Q: What does PET-MAD-S 1.6 (machine-learned potential) give for rhombohedral AlGa$_2$InSe$_6$ in R3 (under biaxial strain of +2.4% in the (0001) plane)?
A: The average volume per atom is 22.9 Å³ per atom.

Task: estimate the LAK result for trigonal Re$_2$W$_2$SeTe$_7$ in P3m1.
Answer: density of electronic states g(E) within roughly 0.4 eV on either side of the Fermi level 0.398 states/eV per atom

Task: estimate the DFT-PBEsol result for BaCaSn₂O₆ in P4/mmm (remark: doubtful).
Answer: orientationally averaged effective hole mass (harmonic average) 1.038 m_0

Task: estimate the rev-vdW-DF2 result for hexagonal VMoTe$_4$ in P-6m2 (under biaxial strain of -1.5% in the (0001) plane).
Answer: average volume per atom 24.7 Å³ per atom

Q: What does DFT-PBEsol give for 51R-silicon carbide in R3m (under biaxial strain of +1.5% in the (0001) plane)?
A: The calculated E$_g$ is 1.80 eV.
In experiments on unstrained SiC (hexagonal, P63mc), the band gap is 3.26 eV.

Task: estimate the PET-MAD-S 1.6 (machine-learned potential) result for orthorhombic ordered AlP$_{0.25}$As$_{0.75}$ in Pmm2.
Answer: G$_H$ 41.73 GPa, Young's modulus (Voigt–Reuss–Hill average) 104.5 GPa, polycrystalline Poisson's ratio ν (Hill average) 0.252, Vickers hardness H$_V$ from an empirical formula 6.302 GPa, polycrystalline longitudinal sound velocity 6.103 km s⁻¹ and polycrystalline shear wave velocity 3.512 km s⁻¹

Task: estimate the PET-OMat-S (machine-learned potential) result for trigonal ordered Ta$_{0.375}$Nb$_{0.625}$C in P3m1.
Answer: lowest optical phonon frequency at Γ (imaginary shown as negative) 31.88 cm-1

Task: estimate the DFT-PBEsol result for half-Heusler SnPtTh.
Answer: CBM effective mass 0.31 m_0

Q: What does revPBE give for Sc2InGaO6 in R3 (-2% uniaxial strain along [0001])?
A: The CBM effective mass is 0.40 m_0.

Task: estimate the DFT (LDA) result for rhombohedral In$_2$Sc$_5$N$_7$ in R-3m.
Answer: orientationally averaged effective hole mass (harmonic average) 0.397 m_0

Q: What does PET-MAD-S 1.6 (machine-learned potential) give for tetragonal NiCu$_3$ in I4/mmm (+1% [100] uniaxial strain)?
A: The strain energy is 0.394 meV atom⁻¹ and the applied uniaxial stress (σ > 0 for tension) is 1.111 GPa.

Q: What does MACE-MPA-0 (machine-learned potential) give for orthorhombic NiPt$_8$Fe$_7$ in Cmmm (under biaxial strain of -3% in the (001) plane)?
A: The strain energy is 28.64 meV atom⁻¹ and the average of the two in-plane principal stresses (tension taken as positive) is -11.21 GPa.